{"formula": "ZrHfLa2O7", "sg": "Cm, #8", "case": "at 5 GPa", "xc": "r2SCAN", "ε(0)": 26.9}
{"formula": "ordered CaTe0.2Se0.8", "sg": "Immm, #71", "xc": "r2SCAN", "ε(0)": 11.6}
{"formula": "GaCd2LiS4", "sg": "I-42m, #121", "case": "on the lattice of LiZn2GaS4", "xc": "r2SCAN", "ε(0)": 7.5}
{"formula": "SiSO", "sg": "I212121, #24", "xc": "r2SCAN+D3(BJ)-ATM", "ε(0)": 5.8}
{"formula": "PbMgZn2Se2Te2", "sg": "Cm", "xc": "r2SCAN", "ε(0)": 20.2}
{"formula": "ZnSe", "sg": "R3m, #160", "xc": "r2SCAN", "ε(0)": 9.4, "experiment": "ZnSe (F-43m): static permittivity 8.7"}
{"formula": "Mg5CaP4", "sg": "P-3m1, #164", "case": "+0.8% biaxial strain in the (0001) plane", "xc": "PBEsol", "ε(0)": 18.5}
{"formula": "RbIBr2", "sg": "P63/mmc, #194", "case": "on the lattice of KIBr2", "xc": "PBEsol", "ε(0)": 5.2}
{"formula": "Mg3CdSTe3", "sg": "R3m, #160", "xc": "PBEsol", "ε(0)": 8.7}
{"formula": "Cd3Mg2S3Se2", "sg": "R3m, #160", "xc": "r2SCAN", "ε(0)": 8.2}
{"formula": "LiGeNO", "sg": "Pmmn", "xc": "r2SCAN+D3(BJ)", "ε(0)": 19.6}
{"formula": "OsKCsO4", "sg": "I-4, #82", "case": "on the lattice of CsRbOsO4", "xc": "PBEsol", "ε(0)": 5.7}
{"formula": "Ca2Pb3O8", "sg": "C2/m", "case": "at 15 GPa", "xc": "r2SCAN", "ε(0)": 9.8}
{"formula": "Al5GaP5As", "sg": "Cm, #8", "case": "+2% biaxial strain in the (001) plane, other dimensions held", "xc": "r2SCAN", "ε(0)": 10.3}
{"formula": "Al4GeO8", "sg": "C2/m, #12", "case": "+2% uniaxial strain along [100]", "xc": "PBEsol", "ε(0)": 8.8}
{"formula": "Al4GeSiO10", "sg": "Amm2, #38", "xc": "r2SCAN", "ε(0)": 11.5}